LDA gives Sr₂TiO₄ in the Ruddlesden-Popper structure ((001) film at -2% biaxial strain, space group I4/mmm, the ideal Ruddlesden-Popper cell's axes a ≤ b, single domain at 0 K and fixed strain) (remark: the same calculation in r2SCAN+rVV10 missed its lab check) an out-of-plane dielectric constant between fields of ±1 MV/cm of 21.5, an out-of-plane induced polarization at 1 MV/cm of 1.82 μC/cm2 and a volumetric energy storage density (ESD) at 1 MV/cm applied across the film thickness of 0.91 J/cm³. ωB97M-V//ωB97X-D3(BJ) gives Br⁺ elimination from AsFBr₂⁺ in vacuum to yield AsFBr (remark: not checked against measurements) a 0 K dissociation energy of 4.02 eV. scalar-relativistic Hartree-Fock gives the iron–tellurium neutral-atom pair in isolation (lowest electronic state found, relative to the separate atoms) (remark: not checked against measurements) an interaction energy at a separation of 1.3 Å of 49.00 eV, an interaction energy at a separation of 1.4 Å of 32.91 eV, an interaction energy at a separation of 1.5 Å of 21.68 eV, an interaction energy at a separation of 1.6 Å of 14.14 eV, an interaction energy at a separation of 1.8 Å of 5.637 eV and an interaction energy at a separation of 2 Å of 1.800 eV. rev-vdW-DF2 predicts that an ordered monolayer of the thiol C6H5F9S (R-SH → RS* + ½ H2, R = 1H,1H,2H,2H-perfluorohexyl) on adsorbate-free W(110) surface (remark: this kind of calculation missed its lab check) has a coverage Γ of lowest E per molecule (tested at 2.36, 2.83 and 3.54) of 2.36 molecules/nm². r2SCAN predicts that a Ga atom (neighbours O at 1.83, 1.85 and 1.86 Å; H at 1.60 Å; nearest metal Zn at 3.12 Å; 1.6 Å from the defect) at an O vacancy holding one H (charge +1; as H on metal; the missing O was bonded to 2 In, 1 Ga and 1 Zn; nearest metals Zn at 2.1 Å, Ga at 2.2 Å, In at 2.6 Å, In at 2.7 Å and Ga at 3.3 Å) in InGaZnO₄ in a low-density amorphous state at 4.75 g/cm³ (remark: not checked against measurements; a learned potential made the glass; without the cell's charged background, about 0.2 eV higher per unit of positive charge; with the core hole its sign may differ) has an initial-state Ga 1s binding energy relative to the average for gallium in the defect-free film of 0.15 eV and a change in the atom's initial-state Ga 1s binding energy on introducing the defect of 0.08 eV. HSE06 gives an O vacancy near the interface of amorphous Al2O3 on amorphous InGaZn4O7 (6.7 Å into the amorphous InGaZn4O7 from interface 2, total charge +2, reaction: H in the O vacancy + H on a nearby anion → the vacancy + H2) (remark: one path at one site in one model; may include a change elsewhere in the stack; not checked against measurements) a forward activation energy of 1.50 eV, a backward barrier of 0.58 eV and an EFS − EIS of 0.92 eV. r2SCAN-D4//ωB97X-D3(BJ) gives gaseous CFClBrI (name: bromochlorofluoroiodomethane) (remark: not checked against measurements) a VEA of 0.84 eV, an adiabatic electron affinity Eea of 1.93 eV and a vertical detachment energy (VDE) of the anion of 2.75 eV. transition-state theory on HSE06-D3(BJ)//r2SCAN+rVV10 gives the reaction HfCl4 → HfCl3* + Cl* at a full inhibitor layer of (dimethylamino)trimethylsilane (bound by SiMe3(NMe2) + H* → SiC3H9* + C2H7N; 2.5 per nm²) on amorphous HfO2 with 6.7 OH per nm² (1.19 nm² cell, gas at 10 Pa) (remark: not checked against measurements; a higher saddle may lie on the way; from a constrained structure, not a true saddle; one patch of a glass that a learned potential made; the product can fall back, so it assumes a further step that takes 1 s; with estimated vibrations) a log10 of net reaction events per site per second at 150 °C, disregarding competing reactions of 2.7, a log10 of net reaction events per site per second at 250 °C, disregarding competing reactions of 1.9 and a log10 of net reaction events per site per second at 350 °C, disregarding competing reactions of -0.4. HSE06 predicts that wurtzite GaN with 20.8% B on the cation sublattice (stress-free, one quasi-random Ga38B10N48 cell) (remark: not checked against measurements) has an a of 3.044 angstrom and a c lattice parameter of 5.029 angstrom. RPBE on rescaled PBEsol geometries gives the (100) surface of Cu [Fm3̄m] (unreconstructed) (remark: not checked against measurements) a surface energy γ of 1.23 J m-2. In experiments on the (100) surface of Cu (Fm-3m), the surface energy is 1.7 J/m² (single crystal, (100) face, 300 K). B2GP-PLYP-D3(BJ)//ωB97X-D3(BJ) gives the gas-phase dissociative ionization e⁻ + GaH(NMe3) → Ga(NMe3)⁺ + H + 2 e⁻ (remark: not checked against measurements) a thermochemical threshold at 0 K of 7.45 eV. r2SCAN on r2SCAN+rVV10 geometries predicts that a C atom (in C2H6N; bonded to 3 H and N; one of 2 alike) of the adsorbed product of the step SiMe3(NMe2) → SiMe3* + NMe2* on bare β-Ga2O3(010) (coverage 0.73 per nm²) (remark: the surface is metastable, as it has a lower form; the product may have lower forms) has a Bader atomic charge q(C) in the electronic ground state of 0.37 e, a q_Bader(C) with the core hole (hole charge included) of -0.80 e, an increase in the adsorbate's Bader electron population with the core hole (an overestimate of the charge transfer) of 0.21 and a CLS_max − CLS_min for C 1s over like atoms (initial state) of 0.13 eV.